{"formula": "NbSbTe₄", "sg": "Cmc2₁", "xc": "r²SCAN+rVV10", "E_form [eV per atom]": -0.23}